{"formula": "1T-NbSe2", "sg": "P-3m1", "case": "-1.2% uniaxial strain along [11-20]", "xc": "optB88-vdW", "density of states within about 0.2 eV of the Fermi energy [states/eV per atom]": 0.619, "mean Fermi velocity ⟨v_F⟩ [10⁵ m/s]": 4.433, "strain-induced change in total energy [meV per atom]": 1.006, "stress along the uniaxial loading direction (positive for tension) [GPa]": -1.382}
{"formula": "AlLaSe2", "sg": "Cm, monoclinic", "xc": "MS2", "photon energy at which the absorption coefficient reaches 10 μm⁻¹ [eV]": 1.461, "reflectance at 589 nm [%]": 43.22, "refractive index n (λ = 589 nm)": 4.021, "optical constant k at λ = 589 nm": 1.765, "refractive index n (λ = 193 nm)": 1.842, "optical constant k at λ = 193 nm": 2.285}
{"formula": "TiSnPtTe6", "sg": "Cm", "case": "-2.4% biaxial strain in the (010) plane", "xc": "r2SCAN+rVV10", "lattice parameter a [Å]": 14.73, "b lattice parameter [Å]": 4.043, "lattice constant c [Å]": 8.873, "mass density [g/cc]": 7.379, "average nearest-neighbor distance ⟨d_NN⟩ [Å]": 2.744, "min. Sn–1NN distance [Å]": 2.868}
{"formula": "R-niobia", "case": "+1.2% uniaxial strain parallel to [001]", "experimental value": "unstrained Nb2O5 (phase not stated): density = 4.55 g/cm³", "xc": "HSE06", "lattice parameter a [Å]": 12.79, "b lattice parameter [Å]": 3.808, "lattice constant c [Å]": 4.014, "mass density [g/cc]": 4.514, "average nearest-neighbor distance ⟨d_NN⟩ [Å]": 1.840, "min. Nb–1NN distance [Å]": 1.754}
{"formula": "GeMn2", "sg": "P-62m, hexagonal", "xc": "SCAN+rVV10", "net magnetic moment μ [μB per atom]": 2.03}
{"formula": "NbWMo2", "sg": "Fm-3m", "xc": "revTPSS", "enthalpy of formation [eV/atom]": -0.11}
{"formula": "BiKLiTl", "sg": "R3m, rhombohedral", "xc": "MVS", "calculated direct gap E_g,dir [eV]": 1.276}
{"formula": "AlBr6Ga", "sg": "Fm-3m, cubic", "xc": "r2SCAN", "density of states within about 0.2 eV of the Fermi energy [states/eV per atom]": 0.395}